Simulation summary

Crystal, Symmetry, System, Functional, Result
ordered W0.5Mo0.5Ru3, P-6m2, "under uniaxial strain of +2% in the [0001] direction, other dimensions fixed", PBE, average nearest-neighbor distance 2.732 Å; minimum first-shell distance around Mo 2.732 Å; d_max from Mo to its first coordination shell 2.749 Å
ordered WGe0.5Si1.5, Cmmm, "under uniaxial strain of -3% in the [100] direction, other dimensions fixed", PBEsol, average nearest-neighbor distance 2.596 Å; minimum first-shell distance around W 2.581 Å; d_max from W to its first coordination shell 2.660 Å